First-principles data

[r2SCAN ΔSCF on r2SCAN+rVV10 geometries] bare Ir(111), N atom (bonded to 2 C and Hf, and to Ir of the surface; one of 2 alike) of intact adsorbed Hf(NEtMe)4, coverage 0.63 per nm² (remark: its lab check passed, but had no case like this): BE(N 1s) relative to the Fermi edge with single-line experimental calibration = 397.87 eV
[r²SCAN] amorphous mixed oxide of indium, gallium and zinc in the atomic proportions 1:4:1, O atom (bonded to 1 In, 2 Ga and 1 Zn; 2.75 Å from the defect) at an O vacancy holding two H (charge +2; as one H on metal and a hydroxyl; the missing O was bonded to 3 Ga and 1 Zn; nearest metals Ga at 1.8 Å, Ga at 2.0 Å, Ga at 2.4 Å, Zn at 2.7 Å and Ga at 3.5 Å) (remark: such values missed their lab check; a learned potential made the glass): ¹⁷O NMR quadrupolar coupling parameter C_Q = -2.63 MHz, η (EFG) = 0.50
[r2SCAN+rVV10] wurtzite ZnO with 25% Li and 25% Ga on the cation sublattice, stress-free, one Zn24Li12Ga12O48 SQS, homogeneous ferroelectric reversal along the path through the layered-hexagonal nonpolar reference (remark: this method missed its lab check; real films switch at far lower fields): ideal coercive field from the steepest point of the switching energy profile, forward = 13.7 MV/cm, intrinsic E_c from the steepest slope of the path (backward) = 13.0 MV/cm
[RPBE//r2SCAN+rVV10] initially bare Cu2O(111), after adsorbing 2.4 HCl per nm², removal of one surface atom as H2O(g), 1.24 nm² cell (remark: not checked against measurements; a rebuilt layer, which a real surface needn't reach; an upper bound): energy cost of removal at the easiest site found, with any ligands abstracted from the surface = 0.53 eV